Fe5Al6 (I4/mmm) | BEEF-vdW | ΔH_f -0.30 eV atom⁻¹
La3N2Sn (C2/m) | DFT-HSE06 | ΔH_f -1.09 eV atom⁻¹
RbS4Sc3 (P63/mmc) | r²SCAN+rVV10 | ΔH_f -2.08 eV atom⁻¹
La7Rh3 (P63mc) | DFT-r2SCAN | ΔH_f -0.57 eV atom⁻¹
CaCd15O16 (Im-3m) | DFT-HSE06 | ΔH_f -1.16 eV atom⁻¹
YPdAu (Cmcm) | DFT-r2SCAN | ΔH_f -0.87 eV atom⁻¹
I3La3Pb (I4132) | r²SCAN+rVV10 | ΔH_f -1.37 eV atom⁻¹
Ag3BiTe4 (C2/m) | r²SCAN+rVV10 | ΔH_f -0.09 eV atom⁻¹
CaCu2Zn3 (P6/mmm) | DFT-r2SCAN | ΔH_f -0.24 eV atom⁻¹
α-silicon nitride (P31c) | DFT-r2SCAN | ΔH_f -1.28 eV atom⁻¹ [experiment: formation enthalpy -828.9 kJ/mol (α)]
Ni9Pt2Sb (P-3m1) | DFT-r2SCAN | ΔH_f -0.08 eV atom⁻¹
O4PaPr (I41/amd) | DFT-r2SCAN | ΔH_f -3.90 eV atom⁻¹